Compound; Case; Functional; Remark; Result
N vacancy near the interface of a SiO2 layer on the polar faces of GaN; 1.3 Å inside GaN from its Ga-polar (0001) interface with SiO2 (interface 1), bonded to 4 Ga; HISS; "one site in one model; the defect moves or rebonds away from this site; includes a wider rearrangement of the stack; not converged with the cell's size; the same calculation in HSE06 missed its lab check"; defect transition level (+3/+1) above E_V of GaN 2.28 eV
interstitial oxygen close to the interface between Al2O3 and GaN(0001); 3.1 Å into the amorphous Al2O3 from interface 1, the Ga face, (0001), of GaN against Al2O3, bonded to 2 Al + 1 O at charge 0, bonded to 3 Al at charge -2; r²SCAN; "one site in one model; a metastable level in HSE06; the same calculation in HSE06 missed its lab check"; "defect transition level (0/-1) above E_V of GaN 0.44 eV; defect transition level (-1/-2) above E_V of GaN 0.37 eV"